Computed values

Crystal, Space group, Case, Method, Remark, Surface energy per unit area [J/m2]
SiNF, R3m, (0001) surface, r²SCAN+rVV10, may be polar, 0.4